We ran DFT-r2SCAN on Y2S3 (yttrium sulfide) (P-4m2, No. 115) and found that its net spin moment is 0.00 μ_B/atom.
We ran r²SCAN+rVV10 on PbPtS3 (Pnma) and found that its incompressibility is 50 GPa.
When ZrPtSn (F-43m, No. 216) is calculated with Meep, on r²SCAN with the gap of HSE06, the WGP extinction ratio at 365 nm is 44.0 dB and the wire-grid polarizer transmittance at 365 nm is 62 %.
We ran BSE on r²SCAN on HNO3 (Cm, No. 8) and found that its linear dichroism in N K-edge XAS is 21.66 Mb and its BSE depth of the lowest-energy N K-edge XAS peak below the CBM is 7.3 eV.
When Rb3Ca2VMo2O12 (Cc, No. 9) is calculated with DD-RSH-CAM with spin-orbit coupling, the calculated DD-RSH-CAM direct–fundamental gap difference Eg,dir − Eg is 0.01 eV.
We ran DFT-r2SCAN on Nb8CuCd (P4mm) and found that its modulus of rigidity (G) is 32 GPa and its E is 91 GPa.
We ran DFT-PBEsol on LiMo2N3 (R-3m) and found that its incompressibility is 217 GPa.
We ran r²SCAN+U on K3Li2Cu3Ti4O12 (C2/m, No. 12) (remark: without LO-TO splitting) and found that its maximum zone-center phonon frequency (no LO-TO splitting) is 740 1/cm.